Q: What does r2SCAN meta-GGA give for an O atom (bonded to 1 In, 2 Ga and 1 Zn at 1.89 to 2.27 Å) in low-density a-InGaZnO4 model with ρ = 4.75 g·cm⁻³ (defect-free, quenched sample 3) (remark: such values missed their lab check; a learned potential made the glass)?
A: The C_Q (e²qQ/h) of ¹⁷O is -3.28 MHz and the asymmetry parameter η of the electric field gradient tensor is 0.88.